{"compound": "HfTi3N4", "space_group": "C2/m", "system": "+4.5% biaxial strain in the (001) plane", "method": "DFT-PBEsol", "density of states within about 0.2 eV of the Fermi level [states/eV per atom]": 0.469}
{"compound": "rock salt lanthanum arsenide", "space_group": "Fm-3m", "system": "at 2 GPa", "method": "DFT-r2SCAN", "remark": "doubtful", "density of states within about 0.2 eV of the Fermi level [states/eV per atom]": 0.042}
{"compound": "lanthanum manganite", "space_group": "Pm-3m", "system": "at 3 GPa", "method": "DFT (LDA)", "net magnetic moment [μB per atom]": 0.67}
{"compound": "lithium chloride", "space_group": "I4/mmm", "method": "LDA (VWN)", "mean electron effective mass [electron masses]": 0.52}
{"compound": "PbIn4Te3", "space_group": "I4/mcm", "method": "PET-OMAD-S (machine-learned potential)", "bulk modulus [GPa]": 33}
{"compound": "L12 Pb3Na", "method": "DFT (LDA)", "density of states within about 0.2 eV of the Fermi level [states/eV per atom]": 0.483}
{"compound": "ilmenite zinc metastannate", "system": "-0.5% biaxial strain in the (10-10) plane", "method": "SevenNet-l3i5+D3(BJ) (machine-learned potential)", "energy relative to the unstrained cell [meV/atom]": 0.403, "mean in-plane stress, positive in tension [GPa]": -1.113}
{"compound": "B1 potassium fluoride", "system": "-1% uniaxial strain along [001]", "method": "r2SCAN+D3(BJ)-ATM", "static dielectric constant": 5.2, "experiment": "unstrained KF (Fm-3m): static permittivity 5.5 (table mostly at 300 K)"}
{"compound": "SrCaPt10", "space_group": "P6/mmm", "method": "PET-MAD-S 1.6 (machine-learned potential)", "elastic constant C44 [GPa]": 74.23, "Poisson's ratio (Hill average)": 0.304, "longitudinal speed of sound in a polycrystal [km/s]": 4.131, "transverse speed of sound in a polycrystal [km/s]": 2.192, "elastic Debye temperature [K]": 276.2}
{"compound": "Al4PSbAs2", "space_group": "I-4", "system": "+2.4% biaxial strain in the (110) plane", "method": "MACE-MPA-0 (machine-learned potential)", "volume [Å³ per atom]": 24.7}
{"compound": "Zr2ScKO6", "space_group": "Amm2", "method": "LAK", "remark": "doubtful", "mean electron effective mass [electron masses]": 1.82}
{"compound": "GeSi2N4", "space_group": "Pm", "system": "-2% uniaxial strain along [001]", "method": "PET-OMAD-S+D3(BJ) (machine-learned potential)", "energy relative to the unstrained cell [meV/atom]": 3.459, "uniaxial stress, positive in tension [GPa]": -4.883}